{"compound": "bare Pt(111) surface", "system": "Cl atom (bonded to 3 Pt of the surface; one of 2 alike) of the adsorbed product of the step TiCl3* → TiCl2* + Cl* (earlier: TiCl4 dissociates at its bond to Cl), at a coverage of 0.94/nm²", "method": "r2SCAN+rVV10", "remark": "the program warned about the relaxation's electronic state; the product may have lower forms", "shortest bond length Cl-Pt (to the surface) [Å]": 2.47, "longest bond length Cl-Pt (to the surface) [Å]": 2.48, "height above the adsorbate-free surface's top heavy atom [Å]": 1.8}